pristine (001) facet of C54-type TiSi2, intact adsorbed Mo(CO)6, coverage 0.64 per nm² by r²SCAN on r²SCAN+rVV10 geometries (remark: the thin slab distorts; the surface is metastable, as it has a lower form; at best metastable, as a reacted form is lower) => work function with the adsorbate 4.48 eV